Simulation summary

SbFeO3 in P4mm, tetragonal by PBE+rVV10L+U (remark: not the ground state) => hole effective mass m_h* harmonically averaged over directions 0.490 mₑ, maximum local spin moment 4.190 Bohr magnetons
BiOI in Pnma by LDA => hole effective mass m_h* harmonically averaged over directions 0.743 mₑ